r²SCAN on HSE06 geometries run on m-HfO2, (S_O + Y_Hf) complex, charge 0, spin 1/2, on the O site with 3 Hf at a mean 2.08 Å, about C1 symmetry, nucleus: Hf with 6 O at 2.07 to 2.19 Å and 1 S at 2.46 Å, 2.46 Å from the atom with the most spin (remark: this charge is never the stable one; the isotropic part lacks core polarization) finished: isotropic hyperfine coupling constant of ¹⁷⁷Hf = -16.4 MHz, dipolar ¹⁷⁷Hf hyperfine coupling constant T (A∥ = a_iso + 2T) = -0.82 MHz
PBEsol on HSE06 geometries run on α-Al2O3 (space group R-3c), Si on Al's site next to Zn on Al's site, charge +1, spin 1/2, about C1 symmetry, nucleus: O with 3 Al at 1.84 to 1.95 Å and 1 Zn at 1.92 Å, 2.7 Å from the atom with the most spin finished: ¹⁷O A_iso = -14.7 MHz, uniaxial hyperfine constant b of the oxygen-17 nucleus (A∥ = a + 2b) = -22.3 MHz, ¹⁷O quadrupole coupling constant = -3.62 MHz, Voronoi atomic spin population ρ = 0.136 electrons
PBE0-D3(BJ) run on gas-phase reaction RhCl(PF3)2 + NH3 → Rh(NH2)(PF3)2 + HCl (remark: not checked against measurements) finished: reaction entropy change at 298 K, 1 bar = -9 J/(mol K)
hybrid DFT (HSE06) run on near-interface C_O plus F in an a-SiO2/a-InGaZnO4 stack, 1.7 Å from interface 1 on the amorphous InGaZnO4 side (remark: one site in one model; includes a wider rearrangement of the stack; an unsure charge correction; not checked against measurements) finished: fluorine binding energy (positive when bound, relative to the free atom) for a charge-conserving reaction at q = +5 = 5.26 eV
r²SCAN with half a core hole run on amorphous Ga-Zn oxide (Ga:Zn = 1:2), O atom (neighbours Ga at 1.87 Å (which has 4 O), Zn at 1.90 Å (4 O), Zn at 2.03 Å (4 O); 3.64 Å from the defect) at an O vacancy (charge 0; the missing O was bonded to 1 Ga and 2 Zn; nearest metals Zn at 1.3 Å, Ga at 1.6 Å, Zn at 2.2 Å, Zn at 3.4 Å and Ga at 3.4 Å), 1 eV broadening, energy scale calibrated to ZnO's measured peak (remark: not checked against measurements; a learned potential made the glass) finished: O K-edge σ_abs at peak 1 of 3 = 1.03 Mb, O K-edge absorption cross section at the 2nd of 3 peaks = 1.15 Mb, O K-edge XANES intensity at the top of peak 3 of 3 (as a cross section) = 0.57 Mb
HSE06 + one-dimensional multiphonon theory run on 4H-SiC, (Ge_Si + V_Si) complex, h-site Si next to h-site Si, N↑ − N↓ equivalent to 2 μB with defect charge 0 and 3 μB with defect charge -1, not the ground-state form but a metastable one at charge 0 (remark: the same atoms are lower as another defect; may be a broken-symmetry spin state; the pair isn't bound at some charges; other routes probably dominate; such values missed their lab check badly, and real capture can be far faster) finished: hole capture cross section by direct multiphonon emission at 300 K for the defect in charge state -1 = 3.5e-19 cm², hole capture cross section by direct multiphonon emission at 150 K for the defect in charge state -1 = 4e-19 cm², hole capture cross section by direct multiphonon emission at 450 K for the defect in charge state -1 = 5.4e-19 cm², nonradiative hole capture coefficient at 300 K, direct multiphonon emission, for a centre initially in charge state -1 = 3.2e-12 cm³/s, E_a of the hole-capture cross-section σ_p(T) around 300 K (initial charge state q = -1) = 0.01 eV
PBEsol on HSE06 geometries run on beta-Si3N4 (space group P63/m), Si on N's site next to Ti on Si's site, charge +3, spin 1, on the N site with 3 Si at a mean 1.74 Å, about Cs symmetry, nucleus: Si with 3 N at 1.70 to 1.75 Å, 2.71 Å from the atom with the most spin, mean of 2 alike finished: Voronoi atomic spin population ρ = 0.070 electrons
rev-vdW-DF2 run on a parallel bilayer of MoSi2N4 in AbBcBbA BcCaCcB stacking, at -2% biaxial strain, sites lettered from the bottom, anions in capitals (remark: not checked against measurements) finished: calculated electronic band gap = 2.12 eV
optB88-vdW//rev-vdW-DF2 run on reaction TiI4* → TiI3* + I* on Al-terminated γ-TiAl(110) precovered with 17.5 Al per nm², slab area 1.37 × 10⁻¹⁴ cm² per cell (remark: the same calculation in rev-vdW-DF2 missed its lab check on clean surfaces' barriers; an adsorbed state may be short-lived; it may split as it lands; DFT didn't follow the whole path) finished: forward barrier E_a,fwd, referenced to the adsorbed reactant = 0.02 eV
DFT (r2SCAN) run on Mn-decorated (20-21)[1-210] symmetric tilt grain boundary in hcp Ru, solute in place of Ru, solute density per area 4.18 nm⁻² finished: minimum Mn-Ru distance = 2.67 angstrom, shortest Mn–Mn interatomic distance = 2.70 angstrom, net atomic charge of the Mn solute from Bader analysis = 0.67 e, segregation-induced normal expansion of the grain boundary, relative to the undecorated boundary = 0.03 angstrom, local magnetic moment on the Mn solute = 3.66 Bohr magnetons
DFT (r2SCAN) run on Zn0.67Mg0.33O:Zr with compensating cation vacancies, layered hexagonal with the layers fixed flat, cation-site fractions 2.08% Zr and 2.08% vacant, zero external stress, random alloy modelled by one Zn30Mg16ZrO48 SQS (remark: not checked against measurements) finished: energy relative to the wurtzite-type (B4) structure = 28.3 meV per formula unit
hybrid DFT (HSE06) run on monoclinic ZrO2 (space group #14), Sn_Zr defect, net spin moment: 0 μB for charge 0, 1 μB for charge -1 (remark: one charge is never the lowest (negative U)) finished: mass-weighted displacement ΔQ between charge states 0 and -1 = 1.95 amu^½ Å, maximum atomic displacement between charge states 0 and -1 = 0.21 angstrom
r²SCAN on HSE06 geometries run on diamond cubic Si (space group #227), (In_Si + Cr_i) complex, charge 0, spin 5/2, about C3v symmetry, nucleus: Si with 4 Si at 2.35 to 2.36 Å, 4.5 Å from the atom with the most spin, mean of 3 alike finished: Voronoi atomic spin population ρ = 0.008 electrons
BEEF-vdW on rescaled rev-vdW-DF2 geometries run on atomic B on the Al-terminated Al3Ti(110) surface, 1.4 B atoms/nm², most stable site (remark: the same calculation in rev-vdW-DF2 missed its lab check on pure metals) finished: E_ad of B with μ_B = E(BH3) − (3/2) E(H2) (gas-phase molecules, negative if exothermic) = 0.45 eV
DFT (r2SCAN) run on amorphous oxide with a metal composition of In:Ga:Zn = 3:1:1, 42 In atoms, defect-free quenched configuration #6 (remark: not checked against measurements; a learned potential made the glass) finished: mean initial-state 1s binding energy of the 18 In atoms bound to 5 O minus that of all In atoms = 0.12 eV, mean initial-state 1s binding energy of the 23 In atoms bound to 6 O minus that of all In atoms = -0.09 eV
ωB97M-V/SMD//B3LYP-D4 run on H2O2-mediated Ga–O bond scission in the Ga2O3 model cluster GaF2(H2O)-OGa(OH)2(H2O) in water without cleavage of the etchant's O–O bond, explicit solvation by 3 further H2O, 1 mol dm⁻³ etchant, mechanism in which the metal first coordinates the new ligand (remark: this method missed its lab check; the metal has fewer neighbors than in many solids, so may react far more easily than its film; the metal may hold too few waters; ωB97M-V's barriers on metals are below measured ones; forms with a further bridge, which can be much lower, were left out) finished: gas-phase electronic contribution to the activation free energy at 25 °C = 17.3 kJ/mol, implicit solvation term in ΔG‡ (25 °C) = 22.5 kJ/mol, ΔZPE term of the free-energy barrier ΔG‡ at 25 °C = -0.8 kJ/mol, thermal correction to ΔH‡ at 25 °C (ZPE not included) = -3.8 kJ/mol, contribution of the entropy of activation to ΔG‡ at 25 °C (−TΔS‡) = 8.6 kJ/mol
transition-state theory on r²SCAN+rVV10 run on La2Hf2O7 (amorphous), reaction Hf-O + NH3 → Hf-NH2 + H-O of one molecule with one Hf-O bond, at a representative 2.02 Å Hf–O bond, with the attacked Hf coordinated by 6 O, and the leaving O by 2 Hf and 1 La at 104° and 138° to that bond (remark: not checked against measurements; a learned potential made the glass; other bonds change too; the search is unsure in glasses with a metal; includes the molecule's move from another atom, where it may react more easily; the attacked bond doesn't fully break; no tunnelling or back reaction) finished: log₁₀ k (k in s⁻¹, from the reactant complex, 400 °C) = 5.7, log₁₀ k (k in s⁻¹, from the reactant complex, 900 °C) = 9.0
DFT (r2SCAN) run on Rh (space group Fm-3m), in shear on (110) along [1-10], other stresses relaxed (remark: run without spin, though a magnetic state lies lower at the highest stress; past the first instability in r2SCAN) finished: interatomic distance of the Rh-Rh neighbours stretched most by the load at 17.5% strain in shear = 2.832 angstrom, interatomic distance of the Rh-Rh neighbours stretched most by the load at 21% strain in shear = 2.867 angstrom, interatomic distance of the Rh-Rh neighbours stretched most by the load at 22.5% strain in shear = 2.883 angstrom, interatomic distance of the Rh-Rh neighbours stretched most by the load at 24.5% strain in shear = 2.905 angstrom, interatomic distance of the Rh-Rh neighbours stretched most by the load at 28% strain in shear = 2.952 angstrom
r²SCAN+rVV10 run on Mo(110)/wz-Al0.67Sc0.33N(0001)/Mo(110) heterostructure under short-circuit conditions, 8 cation planes thick, ordered alloy with zigzag chains of the rarer cation, bcc Mo strained to fit the film, single domain, with 1/3 F added for each outermost cation at its top interface, polarized toward the top interface (remark: not checked against measurements) finished: through-thickness electric field in the film (positive along P, negative against it) = 2.1 MV/cm
collision-limit rate theory on PBE0-D3(BJ)//ωB97X-D3(BJ) run on metathesis reaction Zr(C2H5)F3 + Zn(C2H5)2 → Zr(C2H5)2F2 + Zn(C2H5)F in the gas phase (remark: not checked against measurements; no saddle was found, and the real rate may be far lower) finished: decadic logarithm of an upper limit on the reaction rate constant in cm³ per molecule per second at 100 °C in the high-pressure limit = -25.2, decadic logarithm of an upper limit on the reaction rate constant in cm³ per molecule per second at 200 °C in the high-pressure limit = -21.9, decadic logarithm of an upper limit on the reaction rate constant in cm³ per molecule per second at 300 °C in the high-pressure limit = -19.7, decadic logarithm of an upper limit on the reaction rate constant in cm³ per molecule per second at 400 °C in the high-pressure limit = -18.1
PBEsol on rescaled r²SCAN geometries run on WC (space group #187), freestanding nanowire (growth direction [10-10], diameter 1.49 nm), periodic W42C42 cell of 84 atoms, current parallel to the wire, at 300 K (remark: not checked against measurements; functionals differ widely on its moments; the k-mesh may miscount a channel) finished: ballistic conductance = 4.37 G₀, area-specific ballistic conductance G_bal/A = 0.196 ×10¹⁵ S/m², ratio of ballistic conductance per cross-sectional area to that of the bulk = 0.648, ratio of electrical conductivity to that of the bulk for a common constant relaxation time = 0.177
PBEsol on r²SCAN+rVV10 geometries run on polar o-phase (Pca21) Hf0.5Zr0.5O2 (011) film with 8 layers of metal ions and vacuum on both sides, P ∥ c, alternating Hf/Zr planes, 3 O_ads (peroxo) per face per 37 Å² (remark: not checked against measurements) finished: energy of the parent bulk crystal relative to the bulk monoclinic (P21/c) phase = 55.2 meV per cation, E_vac(P+ face) − E_vac(P− face) = -1.06 eV
DFT (r2SCAN) run on substitutional Mg on the Co site at the coincidence-site interface of Si-terminated CoSi2(111) and N-terminated WC-structured TaN(0001), Γ = 1/0.86 atoms/nm², 7:12 interface supercell, twisted by 10.9°, TaN lattice strained -2.2% and -2.2% (remark: not checked against measurements; an idealized interface, with no sites tried inside the TaN; may depend strongly on the coverage; a lower structure may exist; the clean interface may be only metastable; the conductor would break within itself first; the fracture surfaces are metastable) finished: free-surface segregation energy from its most stable form, off the lattice sites beside an empty Co site, in bulk CoSi2 (negative if bound) (solute on the CoSi2 fracture surface) = -2.86 eV
DD-PBE0 on HSE06 geometries run on antiferrodistortive TiSrO3, Ir_Ti defect, charge +2, spin 3/2, about C1 symmetry, nucleus: Ir with 6 O at 1.89 to 1.92 Å, part of the defect and with the most spin (remark: transition-metal guests' couplings missed their lab check; some of the distortion may be the host's own; the orbital term is left out, and may be large; the isotropic part lacks core polarization) finished: anisotropic ¹⁹³Ir hyperfine constant b (A∥ = a + 2b) = 0.05 MHz
r²SCAN ΔSCF on HSE06 geometries run on SiO2/4H-SiC(1-100), Si atom (bonded to 4 O at 1.58 to 1.84 Å; 3.2 Å from the defect's centre; 5.9 Å into the amorphous SiO2 from the other interface) at an O vacancy (charge +2; 4.6 Å into the amorphous SiO2 from the interface) in a stack (remark: atoms' shifts narrowly missed their lab check; one small model of the interface; atoms move off their sites; a final state kept from drawing electrons into an empty level; the frozen core made Si's shifts 12% too large in test molecules; includes this model's interface dipole; not converged with the cell's size) finished: ΔBE(Si 2p) vs. the interior average of defect-free 4H-SiC = 4.84 eV
binary-encounter-Bethe (BEB) theory on G0W0 levels//ωB97X-D3(BJ) run on gaseous SnH2F2, name: difluorodihydridotin (remark: not checked against measurements) finished: total electron-impact ionization cross section at 15 eV = 0.200 Å², total electron-impact ionization cross section at 20 eV = 1.48 Å², total electron-impact ionization cross section at 30 eV = 3.58 Å², total electron-impact ionization cross section at 50 eV = 5.53 Å², total electron-impact ionization cross section at 70 eV = 6.20 Å², total electron-impact ionization cross section at 100 eV = 6.35 Å²
rev-vdW-DF2 on r²SCAN+rVV10 geometries run on GeS2 (amorphous), reaction Ge-S + HBr → Ge-Br + H-S of one molecule with one Ge-S bond, single typical site: bond length 2.27 Å, Ge under attack with 4 S neighbors, departing S with 2 Ge neighbors and a bond angle of 82° (remark: the same calculation in r2SCAN+rVV10 missed its lab check on reaction energies; a learned potential made the glass) finished: energy of the product minus that of the free molecule plus the empty glass = -0.25 eV
DFT (r2SCAN) run on Sn diffusion along the coincidence interface of Cu(111) with Ta-terminated trigonal Ta2N(0001), lattices matched 13:9 by surface cells, in-plane rotation 13.9°, Ta2N lattice strained to fit by -1.2% and -1.2% (remark: this method missed its lab check; an idealized interface) finished: segregation energy relative to the most stable site in bulk Cu (negative = favourable) = -0.29 eV
PBEsol on rescaled r²SCAN geometries run on AlSc (space group #221), freestanding 0.95 nm (110) film, 4-monolayer film, J ∥ [001], 300 K (remark: not checked against measurements) finished: width-normalised ballistic conductance for a chemical potential shift of -0.2 eV = 3.64 G₀/nm, width-normalised ballistic conductance for a chemical potential shift of -0.1 eV = 4.54 G₀/nm, width-normalised ballistic conductance for a chemical potential shift of +0.1 eV = 5.45 G₀/nm, width-normalised ballistic conductance for a chemical potential shift of +0.2 eV = 6.10 G₀/nm
PBEsol on r²SCAN geometries run on an extra Ti atom in silicon-rich hydrogenated amorphous silicon nitride (SiN:H) with 13% H, mean over cells' lowest sites (remark: not checked against measurements; the glass is a bond-switching model) finished: ε(+1/0) − E_v = 0.80 eV
LAK on r²SCAN geometries run on amorphous In-Ga-O with In:Ga = 2:1, O atom (bonded to 4 In; 2.62 Å from the defect) at interstitial H (charge -1; as a hydroxyl; nearest metals In at 2.5 Å, In at 2.7 Å, In at 2.7 Å, In at 2.7 Å and In at 2.8 Å) (remark: such values missed their lab check; a learned potential made the glass; metals trap two of the electrons, and in HSE06 such forms are almost never as stable as charge +1; includes a lasting rearrangement of the glass) finished: nuclear quadrupole coupling constant C_Q of ¹⁷O = 1.61 MHz
HSE06 on r²SCAN geometries run on amorphous In-Ga-Zn oxide (In:Ga:Zn = 1:1:4), O atom (bonded to 2 In and 2 Zn; 3.98 Å from the defect) at an O vacancy (charge +2; the missing O was bonded to 1 In, 1 Ga and 2 Zn; nearest metals Zn at 2.1 Å, Zn at 2.3 Å, Ga at 2.3 Å, In at 2.6 Å and Ga at 2.9 Å) (remark: such values missed their lab check; a learned potential made the glass) finished: nuclear quadrupole coupling constant C_Q of ¹⁷O = 2.75 MHz